Y2Se2Te in Immm
functional: r2SCAN meta-GGA
Voigt–Reuss–Hill shear modulus: 23.66 GPa
Young's modulus (Voigt–Reuss–Hill average): 60.00 GPa
Hill-averaged Poisson ratio: 0.268
longitudinal wave velocity of the polycrystalline aggregate: 3.953 km s⁻¹
polycrystalline transverse sound velocity: 2.226 km s⁻¹

AgPbIrH6 in P3m1
functional: TASK
harmonic average of the effective mass of holes over crystal directions: 0.781 m_e

CsK3Au2Sb2 in Pm
functional: DFT (PBEsol)
remark: doubtful
one-third of the trace of the high-frequency dielectric tensor: 7.862
mean long-wavelength refractive index: 2.804

TiIrZnAl in F-43m
functional: r2SCAN meta-GGA
V/N: 14.3 Å3/atom

Ni2CuSn in I4/mmm, -2% equibiaxial strain in (001)
functional: r2SCAN meta-GGA
mean density of states in a window of roughly ±0.2 eV centred on EF: 0.464 states/eV per atom
Fermi-surface average of vF: 5.822 10⁵ m/s
energy relative to the unstrained structure: 2.863 meV per atom
⟨σ∥⟩ (tension positive): -2.757 GPa

GaAlBAs3 in P3m1, at a pressure of 7.5 GPa
functional: TM
remark: doubtful: the cell isn't fully relaxed
V/N: 18.1 Å3/atom

M'-YTaO4 in P2/c, -0.5% biaxial strain in the (010) plane
functional: r2SCAN meta-GGA
lowest optical phonon frequency at Γ (imaginary shown as negative): 120.5 cm-1
one-third of the trace of the high-frequency dielectric tensor: 4.300
mean long-wavelength refractive index: 2.074

SrRu2O6 in P-31m, -4.5% equibiaxial strain in (0001)
functional: DFT (PBEsol)
V/N: 13.2 Å3/atom

Hf2FeCu in Fm-3m
functional: PET-OMat-S (machine-learned potential)
Voigt–Reuss–Hill shear modulus: 44.20 GPa
Young's modulus (Voigt–Reuss–Hill average): 120.3 GPa
elastic tensor component C11: 192.6 GPa
elastic tensor component C12: 119.3 GPa
elastic tensor component C44: 50.12 GPa
Hill-averaged Poisson ratio: 0.360

AgCuIn2Te4 in I-4
functional: PET-OMat-S+D3(BJ) (machine-learned potential)
remark: without LO-TO splitting
maximum zone-center phonon frequency (no LO-TO splitting): 173 cm-1

ordered HgSe0.75S0.25 in Amm2
functional: DFT (PBEsol)
max. Γ phonon freq. (computed cell): 238.6 cm-1
ΔE_mix vs. P42/mnm HgS and P42/mnm HgSe: 4.230 meV per atom

KAgSbCl6 in C2
functional: DFT (PBEsol)
bulk modulus K: 14 GPa

Nb2Tl in I4/mmm
functional: r2SCAN+SOC
V/N: 19.5 Å3/atom

RbKNaBi in F-43m
functional: DFT-LDA
Hill-averaged Poisson ratio: 0.277
longitudinal wave velocity of the polycrystalline aggregate: 2.664 km s⁻¹
polycrystalline transverse sound velocity: 1.479 km s⁻¹
elastic Debye temperature θD: 152.7 K

TiSiO4 in Cmmm
functional: DFT-LDA
V/N: 8.8 Å3/atom

PdPt5Cu2 in I4/mmm
functional: WC
mean density of states in a window of roughly ±0.2 eV centred on EF: 0.881 states/eV per atom

Ca2SiTe4 in I-42m
functional: PET-MAD-S 1.6 (machine-learned potential)
remark: without LO-TO splitting
maximum zone-center phonon frequency (no LO-TO splitting): 361 cm-1

YZnNiGe2 in I-4m2
functional: HSE03
mean density of states in a window of roughly ±0.2 eV centred on EF: 0.186 states/eV per atom

Tl3InP2Bi2 in C2
functional: r2SCAN+D3(BJ)
mean density of states in a window of roughly ±0.4 eV centred on EF: 0.112 states/eV per atom

In2Ga3AlP6 in P3m1
functional: PET-MAD-S 1.6 (machine-learned potential)
heat of formation: -0.47 eV per atom

MgCeSn in I4/mmm
functional: PBEsol+SOC
magnetic moment per atom: 0.27 μB/atom

InAl3B2P6 in P3m1
functional: DFT (PBEsol)
bulk modulus K: 92 GPa

YCuZn in C2/m
functional: MACE-MPA-0 (machine-learned potential)
heat of formation: -0.34 eV per atom

AlSiS in R-3m
functional: rVV10
heat of formation: -0.69 eV per atom

CsSiS3 in P-1
functional: DFT (PBEsol)
bulk modulus K: 24 GPa

BaSrAsBr in R3m
functional: HSE06 hybrid DFT
calculated electronic band gap: 2.21 eV

Ca2PtN2 in I4/mmm
functional: DFT-LDA
mean density of states in a window of roughly ±0.2 eV centred on EF: 0.746 states/eV per atom

Ca2Pt3Ag in R-3m
functional: HSE06 hybrid DFT
V/N: 19.4 Å3/atom

ZrAgGa2 in P4/mmm
functional: vdW-DF-cx
remark: doubtful: it includes the strain energy of another functional's geometry
heat of formation: -0.44 eV per atom

TlCuSe in P4/nmm
functional: DFT-LDA
remark: without LO-TO splitting
maximum zone-center phonon frequency (no LO-TO splitting): 172 cm-1

Sr2MnSnO6 in I4/m, -2.4% equibiaxial strain in (001)
functional: HSE06 hybrid DFT
V/N: 11.6 Å3/atom

GaIn4P2As3 in Imm2, +2% equibiaxial strain in (001)
functional: DFT (PBEsol)
calculated electronic band gap: 0.00 eV